First-principles data

rev-vdW-DF2 gives Rh in place of one Ru atom 4.6 Å below the Ru(10-10) surface a Rh height above the topmost atoms of the clean surface of -4.59 Å, a shift of Rh from its lattice site of 0.00 Å, a nearest Rh–Ru separation of 2.66 Å, an AIM atomic charge q_Rh of -0.21 e and a maximum displacement of the host atoms of 0.01 Å.